We ran PBEsol on HSE06 geometries on Hf on Al's site next to La on Al's site in α-Al2O3 [R-3c] (charge 0, spin 1/2, about C3 symmetry, nucleus: Al with 6 O at 1.84 to 2.01 Å, 3.57 Å from the atom with the most spin, mean of 3 alike) (remark: the isotropic part lacks core polarization) and found that its ²⁷Al isotropic hyperfine coupling constant is 2.50 MHz and its axial part b of the aluminum-27 hyperfine interaction (A∥ = A_iso + 2b) is 0.47 MHz.

When interstitial Si in Zn₇MgSe₈ [F4̄3m] (ordered alloy) is calculated with r2SCAN with HSE06 band edges (remark: a lower state may be missing; the guest may have taken a host atom's site; an unsure finite-size correction; such peaks were too low in GaN), the peak photon energy emitted if electron capture by the +4 charge state is radiative is 0.75 eV.

When CH₃CH(CH₃)OH* dissociation to CH₃CH(CH₃)O* + H* on C₂H₅/Ru(0001) with 4.9 C₂H₅ species/nm² (slab area 1.02 × 10⁻¹⁴ cm² per cell) is calculated with rev-vdW-DF2 (remark: the layer has a lower arrangement that the search missed; the search may have missed a lower arrangement of the layer), the O–H distance in the transition state, breaking bond is 1.38 Å, the abs(ν_imag) at the TS, rigid slab is 1130 cm⁻¹, the net QTAIM charge on the adsorbate in the transition state is -0.35 e and the ZPE correction to the forward barrier is -0.22 eV.

When Ni substituting for Ga in alpha-gallium oxide (charge state -1, 2 unpaired electrons, free-carrier scattering neglected, directionally averaged) is calculated with PBEsol (partly with r2SCAN force constants) + T-matrix and Boltzmann transport (remark: the same calculation in r2SCAN missed its lab check on dopants that give free carriers; the defect's scattering is probably a little low; leaves out scattering by the defect's spin or reorientation), the defect density threshold for 10% suppression of κ_ph at T = 300 K is 6.5e+20 per cm³.

When Mn on Nb's site in NbSi2 [P6222] is calculated with PBEsol on r2SCAN geometries, the local magnetic moment on Mn is 0.85 Bohr magnetons.

We ran HSE06-D3(BJ) on r2SCAN+rVV10 geometries on a parallel bilayer of GaSe-type AlSe on SnS2 sliding from AbC AbbA to AbC BccB stacking (stacking order: bottom → top, anions: uppercase, in-plane lattices: strained to match) (remark: not checked against measurements) and found that its change in the electrostatic potential jump, upper minus lower vacuum is -3.8 mV and its switchable vertical polarization in 2D (half the absolute difference in areal dipole density between the two states) is 0.017 pC/m.

When an O atom (bonded to 2 In and 2 Zn; 3.37 Å from the defect) at an O vacancy holding two H (charge +2; as one H on metal and a hydroxyl; the missing O was bonded to 4 Zn; nearest metals Zn at 1.9 Å, Zn at 2.0 Å, Zn at 2.2 Å, Zn at 2.4 Å and Zn at 2.7 Å) in amorphous In-Zn oxide (In:Zn = 1:5) is calculated with DFT-r2SCAN (remark: not checked against measurements; a learned potential made the glass; without the cell's charged background, about 0.2 eV higher per unit of positive charge; with the core hole its sign may differ), the O 1s BE shift (initial state only) vs. mean O BE of the defect-free film is 0.21 eV and the change in the atom's initial-state O 1s binding energy on introducing the defect is -0.08 eV.

When scission of Si₃H₈* into SiH₃SiH₂* and SiH₃* on Si-terminated TiSi₂ (111) in the C54 structure, precovered with 5.9 I atoms per nm² (slab area 1.36 × 10⁻¹⁴ cm² per cell) is calculated with rev-vdW-DF2 (remark: this method missed its lab check on clean surfaces' barriers; the layer has a lower arrangement that the search missed; the layer rearranges into a higher form than its reference, and a lower one may exist), the E_TS relative to the gas-phase reactant is 0.74 eV.

When an In atom (bonded to 5 O; 3.66 Å from the defect) at an O vacancy holding two H (charge +2; as one H on metal and a hydroxyl; the missing O was bonded to 2 Ga and 1 Zn; nearest metals Ga at 1.7 Å, Zn at 2.1 Å, Ga at 2.9 Å, Ga at 3.1 Å and Zn at 3.3 Å) in a-InGaZnO (In:Ga:Zn = 1:2:1) is calculated with LAK on r2SCAN geometries (remark: such values missed their lab check, which had only other elements; a learned potential made the glass; includes a lasting rearrangement of the glass), the nuclear quadrupole interaction constant C_Q(¹¹⁵In) is 98 MHz.

When the reaction chd* → cyclo[CH2CHCHCHCHCH]* + H* on Al/Ru-terminated RuAl(110) (chd: 1,3-cyclohexadiene) is calculated with RPBE//rev-vdW-DF2, the forward activation barrier from the adsorbed reactant is 0.29 eV and the E_TS relative to the gas-phase reactant is -0.42 eV.

When Y substituting for La in hexagonal lanthanum oxide [P3̄m1] (charge +1, spin 1/2, about C1 symmetry, nucleus: La with 7 O at 2.33 to 2.80 Å, 2.8 Å from the atom with the most spin) is calculated with r2SCAN on HSE06 geometries (remark: the isotropic part lacks core polarization), the ¹³⁹La isotropic hyperfine coupling constant is -14.4 MHz and the b(¹³⁹La) (A∥ = a_iso + 2b) is -1.05 MHz.

We ran DFT-r2SCAN on an O atom (bonded to 3 In and 1 Ga; 3.96 Å from the defect) at an O vacancy with one H 2.5 Å away (charge -1; as H on metal; the missing O was bonded to 3 In and 1 Zn; the metals nearest to the vacant site are In at 1.6 Å, In at 1.8 Å, Zn at 2.7 Å, In at 2.7 Å and In at 3.3 Å) in amorphous In-Ga-Zn oxide (In:Ga:Zn = 5:1:3) (remark: not checked against measurements; a learned potential made the glass; metals trap two of the electrons, and in HSE06 such forms are almost never as stable as charge +1; without the cell's charged background, about 0.2 eV higher per unit of positive charge; with the core hole its sign may differ) and found that its O 1s BE shift (initial state only) vs. mean O BE of the defect-free film is 0.03 eV and its change in the atom's initial-state O 1s binding energy on introducing the defect is 0.00 eV.